Calculated properties

With r2SCAN meta-GGA, we obtain for Ni at the Σ11 (113)[1-10] symmetric tilt grain boundary in fcc Cu (substitutional at Cu site, 4.72 solute atoms/nm²) (remark: the solute's site lies off the boundary plane) a nearest-neighbor Ni-Cu distance (shortest) of 2.48 angstrom, a Bader charge of the Ni solute of -0.08 e and a normal expansion relative to the clean grain boundary of -0.06 angstrom.